First-principles data

## Ni2GeO4 (Fd-3m)
DD-RSH-CAM results
calculated largest energy gap near the Fermi level: 4.597 eV
calculated HOMO-LUMO gap: 4.597 eV
maximum spin magnetic moment on a single atom: 1.835 μB
experiment: ordered moment 2.2 μB (cubic, for Ni, 4.2 K)

## BFe2Ni (Pnma, no. 62), (010) slab, 9.8 Å film
r²SCAN results
work function: 3.8 eV

## CdHgSSe (Cm, no. 8)
r²SCAN results
remark: doubtful: the gap is so narrow that the bands may be inverted
directionally averaged hole effective mass (harmonic mean): 0.105 m₀

## In3AlAs4 (P3m1), neutral As-on-Al antisite, 32-atom cell
r²SCAN results
mean outward relaxation of the nearest neighbours around the defect: 0.103 Å
maximum host-atom displacement: 0.149 Å